MACE-MPA-0 (machine-learned potential) run on CaGaPO [P3m1, No. 156] finished: V/N = 17.5 Å³ per atom
vdW-DF3-opt2 run on SrCaPt3Cu [R3m, No. 160] finished: V/N = 18.6 Å³ per atom